DFT results

At the GGA-PBE level, Hf3VCN3 [Amm2] (lattice parameters set to Ti3VCN3 values) shows a mean distance to the nearest neighbour of 2.085 Å and a mean distance from the Hf site to its 6 nearest neighbours of 2.135 Å. At the GGA-PBE level, ordered W0.75Mo0.25O3 [I4mm] ((100)-plane biaxial strain: +0.75%) (remark: doubtful: the gap is so narrow that the bands may be inverted) shows a mean electron effective mass of 0.22 electron masses. According to HSE06@PBE, Zn3S2Se [I-4m2] has a calculated smallest direct gap of 2.850 eV. When Mo (Im-3m) is measured, the bulk modulus is 272.5 GPa (298 K, isothermal). At the r2SCAN+rVV10 level, Mo [Im-3m] shows a bulk modulus of 279 GPa. At the EAM (force field) level, L10 FePd shows a bulk modulus of 175 GPa. At the RPBE level, Li9Si4 [P63/mmc] shows a calculated band gap of 0.00 eV. According to GGA-PBEsol, SnSiC2 [P63mc] (P3m1 order with 50% unlike pairs) has a density of 5.436 g/cm³ and a mean distance to the nearest neighbour of 1.954 Å. At the GGA-PBE level, ordered Ge0.5Si2.5N4 [Pm] ((001)-plane biaxial strain: -0.8%) shows a longest distance from N to its first shell of neighbours of 1.841 Å.